Computed values

| compound | space group | system | theory | remark | result |
|---|---|---|---|---|---|
| monoclinic Mo3Al8 | C2/m | (1 0 0) facet, slab thickness = 4.5 Å | HSE | doubtful: it includes the strain energy of another functional's geometry | specific surface energy 2.3 J/m² |
| Ti2IrRhCo2Al2 | P-4m2 | Hf substituting for Ti, 1 in 8 | r²SCAN | - | N(E) within ~0.4 eV of E_F 0.298 states/eV per atom; spin polarization ratio near the Fermi energy 95.58 %; net spin magnetisation per cell 8 Bohr magnetons; highest spin moment of any atom 1.286 Bohr magnetons |